Computed values

Compound	Symmetry	Case	Theory	Remark	Result
amorphous In-Ga-Zn oxide (In:Ga:Zn = 5:1:6)	-	Zn atom (bonded to 5 O; 2.40 Å from the defect) at an O vacancy (charge +2; the missing O was bonded to 2 In and 2 Zn; nearest metals Zn at 2.1 Å, In at 2.2 Å, In at 2.3 Å, Zn at 2.4 Å and Zn at 3.2 Å)	r2SCAN	such values missed their lab check; a learned potential made the glass; the sign means little, as η is near 1	nuclear quadrupole coupling constant C_Q of ⁶⁷Zn -18.9 MHz; electric-field-gradient (EFG) asymmetry η 0.95
gaseous SeI3	-	name: selenium triiodide	binary-encounter-Bethe (BEB) theory on G0W0 levels//ωB97X-D3(BJ)	not checked against measurements	total electron impact ionisation cross-section at 10 eV 0.549 Å²; total electron impact ionisation cross-section at 12 eV 3.14 Å²; total electron impact ionisation cross-section at 15 eV 7.44 Å²; total electron impact ionisation cross-section at 20 eV 12.9 Å²; total electron impact ionisation cross-section at 30 eV 18.9 Å²; total electron impact ionisation cross-section at 50 eV 21.8 Å²
AlN	-	Ge–S complex (GeAl–SN), energetically preferred configuration in each charge state	DD-r2SCAN	the pair may not be bound; not checked against measurements	relaxation volume ΔV_rel of the +2 charge state, Fermi energy at the valence band edge 13.0 Å^3; charge-state +2 relaxation volume, Fermi level pinned to the conduction band edge 27.0 Å^3; formation energy shift per percent of tensile biaxial (001) strain, q = +2, at EF = EV -65 meV/%; lowest slope of formation energy vs. tensile strain among defect orientations, uniaxial stress along [100], charge +2, Fermi level at the valence band maximum -24 meV/%; maximum strain derivative of the defect formation energy over orientations, uniaxial tension along [100], charge state +2, Fermi level at the VBM -21 meV/%
grain-boundary diffusion of Si along the Σ11 (113)[11̄0] symmetric tilt boundary of fcc Rh	-	-	PBEsol	the same calculation in r2SCAN missed its lab check	Em of the Si–vacancy complex on Rh sites, ∥ [11̄0] 1.24 eV; Em of the Si–vacancy complex on Rh sites, ∥ [332̄] 1.52 eV; migration energy of the Si interstitial or interstitialcy along [11̄0] 2.59 eV; migration energy of the Si interstitial or interstitialcy along [332̄] 2.61 eV
orthorhombic TiSi	Pnma	Fe substituting for Si (FeSi), chemical potentials bounded by the elemental phases or spontaneous vacancy formation, competing compounds not considered	PBEsol on r2SCAN geometries	not checked against measurements	Fe impurity formation energy in the Ti-rich limit, referenced to bulk Fe -0.04 eV; Fe impurity formation energy in the Si-rich limit, referenced to bulk Fe 1.67 eV
adsorbed bismuth cluster of 2 atoms on clean GaN(101̄0)	-	most favorable lying-down configuration	r2SCAN+rVV10	-	d_min(Bi-Bi) in the cluster 3.08 Å; nearest-neighbor distance to a surface N atom 2.30 Å; Bader charge transfer from the cluster to the support (positive when the cluster loses electrons) 0.57 e; net spin magnetization of the cluster by Hirshfeld partitioning 0.0 Bohr magnetons; adhesion energy relative to the free cluster frozen in its supported geometry (positive = bound) 3.74 eV
h-BN	P63/mmc	Li on B's site, with the pure elements as reservoirs	HSE06	not checked against measurements	ΔEf(q = +1) with the Fermi energy at the VBM 6.65 eV
amorphous Ga-Zn oxide (Ga:Zn = 1:5)	-	Zn atom (bonded to 4 O; 3.79 Å from the defect) at interstitial H (charge -1; as H on metal; nearest metals Zn at 1.7 Å, Ga at 1.8 Å, Zn at 2.2 Å, Zn at 3.0 Å and Zn at 3.1 Å)	r2SCAN	such values missed their lab check; a learned potential made the glass; usually not the lowest form at this charge	nuclear quadrupole coupling constant C_Q of ⁶⁷Zn -14.8 MHz; electric-field-gradient (EFG) asymmetry η 0.83